[r²SCAN] gamma-Si3N4, ε = +1.6% along [110], all other strain components zero: m_e* = 0.38 m₀ [experiment: Si3N4 (amorphous): electron mass = 0.5 m_e (film, approximate value)]
[r²SCAN+rVV10] SnZnSSe (space group P3m1), +2% biaxial strain in the (0001) plane (remark: doubtful): m_e* = 0.16 m₀
[HSE06] orthorhombic tridymite (SiO2) (space group C222_1, orthorhombic), +1% axial strain in the [100] direction: m_e* = 0.55 m₀ [experiment: SiO2 (amorphous): electron mass = 0.5 m_e (film, tunnelling effective mass, thermally grown thin oxide, Fowler-Nordheim tunnelling)]
[HSE06+D3] rhombohedral C3H12AlN (space group R3m, rhombohedral): m_e* = 1.67 m₀
[r²SCAN] Sr4PBiS (space group I4mm): m_e* = 0.14 m₀
[PBEsol] orthorhombic Li12As2BiP (space group Imm2, orthorhombic), ε = -3.6% along [010], all other strain components zero: m_e* = 0.27 m₀
[LAK] orthorhombic InGaO3 (space group Cmc2_1, orthorhombic), (010) biaxial strain, ε = +1%: m_e* = 0.26 m₀
[PBEsol] wolframite InTaO4 (space group P2/c), +1% biaxial strain in the (001) plane, other dimensions held: m_e* = 1.00 m₀
[PBEsol] tetragonal Ag4TiTe4 (space group I-42m, tetragonal): m_e* = 0.98 m₀
[PBEsol+D3(BJ)] COSe (space group R3m), on the lattice of COS (remark: doubtful): m_e* = 1.69 m₀
[PBEsol] tetragonal SnO2 (space group I4/m, tetragonal): m_e* = 0.30 m₀ [experiment: SnO2 (P42/mnm): electron mass = 0.3 m_e (density-of-states)]
[PBEsol] CaPdO3 (space group P63/mmc), at 8 GPa: m_e* = 0.79 m₀